Calculated properties

amorphous Al<sub>2</sub>O<sub>3</sub> with 7.2 OH per 100 Å² of surface, reaction [C2H5O]* + MoO2Cl2 → Cl* + [C2H5O]MoO2Cl at a full inhibitor layer of ethanol (bound by EtOH + OH* → C2H5O* + H2O; 5.4 per nm²), A = 1.11 nm², P = 10 Pa by transition-state theory on r²SCAN+rVV10 (remark: not checked against measurements; an unconfirmed saddle; one patch of a glass that a learned potential made; the slab has a lower form; with estimated vibrations) → Arrhenius activation energy referenced to the adsorbed state at 400 °C 0.46 eV, log10 of the pre-exponential factor for the reaction from the adsorbed state in s⁻¹ at 400 °C 13.2, log10 of the first-order rate constant for reaction of the adsorbed species, in s⁻¹, at 400 °C 9.8, log10 k<sub>r</sub> (reverse reaction, k<sub>r</sub> in s⁻¹) at 400 °C 10.7, log10 of the reaction probability per surface collision at 400 °C -1.8
*COH → *CO + *H on Al<sub>3</sub>Ti(110) (Al-terminated) by optB88-vdW//rev-vdW-DF2 (remark: not checked against measurements) → Δ<sub>r</sub>E for separately adsorbed species -0.78 eV
germanium dangling bond back-bonded to three germanium atoms near the interface of GeO<sub>2</sub> with Ge(001), 1.5 Å into the Ge from interface 2, total charge 0, reaction: Ge• + H2O → Ge-OH + H by HISS (remark: one path at one site in one model; the released atom ends up bonded, not free; an end point may not be fully relaxed; not checked against measurements) → energy change from the isolated neutral dangling bond and gaseous H<sub>2</sub>O to the initial state 0.13 eV
gaseous GeCl3(Me-amd)⁻, doublet, anion of: trichloro(N,N'-dimethylacetamidinato)germane by ωB97X-D3(BJ) → highest Hirshfeld spin population among the chlorine atoms 0.18, Hirshfeld spin population on the N,N'-dimethylacetamidinato ligand 0.08
atomic I adsorbed on Si/Ti-terminated Ti5Si3(0001) by r²SCAN+rVV10//rev-vdW-DF2 (remark: the same calculation in rev-vdW-DF2 missed its lab check; run without spin, with rev-vdW-DF2's change with spin added; the program warned about an electronic state) → adsorbate binding energy (negative = attractive) -4.19 eV, formation energy relative to HI(g) and H<sub>2</sub>(g) -3.10 eV
P21/c monoclinic ZrO<sub>2</sub> with cation-site Ga (6.25%) and anion-site F (3.12%), zero stress, one Zr<sub>30</sub>Ga<sub>2</sub>O<sub>62</sub>F<sub>2</sub> special quasirandom structure (SQS) by r²SCAN (remark: not checked against measurements) → theoretical band gap (counting any defect levels) 4.20 eV
In-Zn-O in the amorphous phase (In:Zn at. ratio 1:1), O atom (bonded to 3 In and 1 Zn; 2.67 Å from the defect) at an O vacancy holding two H (charge +2; as one H on metal and a hydroxyl; the missing O was bonded to 3 In and 1 Zn; nearest metals Zn at 1.9 Å, In at 2.2 Å, In at 2.2 Å, In at 2.7 Å and Zn at 3.3 Å) by r²SCAN (remark: not checked against measurements; a learned potential made the glass; the structure isn't a minimum in HSE06; without the cell's charged background, about 0.2 eV higher per unit of positive charge; with the core hole its sign may differ) → O 1s binding energy shift without final-state effects, relative to the O average in the defect-free film 0.33 eV, initial-state O 1s core-level binding energy shift relative to the same atom in the defect-free structure 0.40 eV
bare Al(111), Cl atom (bonded to 2 Al of the surface) of the adsorbed product of the step MoCl4* → MoCl3* + Cl* (earlier: MoCl5 dissociates at its bond to Cl), coverage 0.91 per nm² by RPBE ΔSCF on r²SCAN+rVV10 geometries (remark: its lab check passed, but had no case like this; the product may have lower forms) → binding energy E<sub>b</sub> of the chlorine 2p3/2 level with respect to the Fermi energy after calibration to one experimental line 199.13 eV
the gas-phase dissociation SiH2(OEt)2 → SiH(OEt)2 + H by ωB97M-V//ωB97X-D3(BJ) (remark: not checked against measurements) → BDE at 0 K 4.07 eV
amorphous HfO<sub>2</sub> with 6.7 OH per 100 Å² of surface, reaction O-H* + HfCpCl3 → O-HfCl3* + CpH (HfCpCl3 = trichloro(cyclopentadienyl)hafnium) at a full inhibitor layer of (dimethylamino)trimethylsilane (bound by SiMe3(NMe2) + H* → SiC3H9* + C2H7N; 2.5 per nm²), less one molecule per cell,, A = 1.19 nm², P = 10 Pa by transition-state theory on HSE06-D3(BJ)//r²SCAN+rVV10 (remark: not checked against measurements; one patch of a glass that a learned potential made; with estimated vibrations) → log10 of the first-order rate constant for reaction of the adsorbed species, in s⁻¹, at 250 °C 1.3
β-Ga2O3 [C2/m], Fe on Ga's site, charge +1, spin 2, on the Ga site with 6 O at a mean 2.00 Å, about C1 symmetry, nucleus: Fe with 6 O at 1.84 to 2.16 Å, part of the defect and with the most spin by PBEsol on HSE06 geometries (remark: transition-metal guests' couplings missed their lab check; the ground state is unsure; the orbital term is left out, and may be large) → isotropic ⁵⁷Fe hyperfine coupling constant A<sub>iso</sub> -14.0 MHz, anisotropic ⁵⁷Fe hyperfine coupling constant b (A∥ = a + 2b) 4.16 MHz
amorphous InGaZnO4, O atom (bonded to 1 In and 3 Zn; 3.91 Å from the defect) at interstitial H (charge -1; as a hydroxyl; nearest metals Zn at 2.2 Å, Zn at 2.3 Å, Ga at 2.4 Å, In at 2.7 Å and In at 3.0 Å) by r²SCAN (remark: not checked against measurements; a learned potential made the glass; it may ionize in a larger cell; metals trap two of the electrons, and in HSE06 such forms are almost never as stable as charge +1; includes a lasting rearrangement of the glass; without the cell's charged background, about 0.2 eV higher per unit of positive charge; with the core hole its sign may differ) → O 1s binding energy shift without final-state effects, relative to the O average in the defect-free film 0.17 eV, initial-state O 1s core-level binding energy shift relative to the same atom in the defect-free structure -0.44 eV
gaseous WFCl4, name: tetrachlorofluorotungsten by binary-encounter-Bethe (BEB) theory on Hartree-Fock orbitals with an ωB97M-V threshold (remark: not checked against measurements; Hartree-Fock's electronic state may differ from DFT's) → total ionisation cross section σ<sub>ion</sub> for 70 eV electrons 16.1 Å², total ionisation cross section σ<sub>ion</sub> for 100 eV electrons 15.8 Å², total ionisation cross section σ<sub>ion</sub> for 200 eV electrons 12.7 Å², total ionisation cross section σ<sub>ion</sub> for 500 eV electrons 7.53 Å², total ionisation cross section σ<sub>ion</sub> for 1000 eV electrons 4.59 Å²
uncovered TiN(100) compared with amorphous SiO<sub>2</sub> having an OH density of 4.1 nm⁻², initial uptake of (benzene)(1,3-cyclohexadiene)ruthenium after the inhibitor bis(dimethylamino)dimethylsilane (100 Pa; a layer with a one-molecule gap in each cell wherever it stays), precursor partial pressure 10 Pa by transition-state theory on rev-vdW-DF2//r²SCAN+rVV10 (no better than guessing on published processes) (remark: this method missed its lab check on sticking probabilities; first steps on ideal surfaces, not a film's selectivity; one patch of a glass that a learned potential made; the slab has a lower form; this approach missed its lab check on selectivity; uptake on SiO2 is rough; uptake on TiN(100) is rough) → lg of the uptake rate on TiN(100) relative to that on SiO<sub>2</sub>, at 150 °C 20.6
Mo2C [Pbcn], r2SCAN structure, axes a < c < b by r²SCAN with spin–orbit coupling → average carrier speed at the Fermi level 4.54 ×10⁵ m/s
first transition state in the aqueous cleavage of the B-O bond of [B(OH)3-OH]⁻ by HF, 3 further explicit waters, etchant at 1 mol/L, dissociative path; at this point: B-O breaks by ωB97M-V/SMD//B3LYP-D4 → Wiberg bond order between the central B and the leaving O 0.32, IAO partial charge of the central B 0.93 e, IAO charge q(O) of the leaving atom -0.71 e